DFT results

r²SCAN+rVV10 gives the ligand transfer F* + HCl → Cl* + HF, which hands Cl to a top Hf atom (originally bonded to 6 F) on ($\bar{1}$11)-oriented HfF$_4$ surface (1.78 nm² cell) a net Bader charge on the reacting Hf atom at the saddle point of 2.87 e, a net Bader charge on the reacting F atom at the saddle point of -0.70 e, a net Bader charge on the reacting H atom at the saddle point of 0.54 e and a net Bader charge on the reacting Cl atom at the saddle point of -0.51 e.